First-principles data

| compound | space group | theory | result |
|---|---|---|---|
| orthorhombic nickel monosilicide | Pmmn | r²SCAN | per-axis rms displacement of Ni atoms from equilibrium at 0 K 0.041 Å; per-axis rms displacement of Si atoms from equilibrium at 0 K 0.047 Å |
| Cr23C6-type Mo2Co21B6 | - | r²SCAN | per-axis rms displacement of Mo atoms from equilibrium at 0 K 0.033 Å; per-axis rms displacement of Co atoms from equilibrium at 0 K 0.037 Å; per-axis rms displacement of B atoms from equilibrium at 0 K 0.057 Å |